Simulation summary

When cubic Er-Pd-Cu compound ErPdCu4 (space group F-43m) is calculated with DFT (PBEsol), the net magnetic moment μ is 0.43 μB per atom.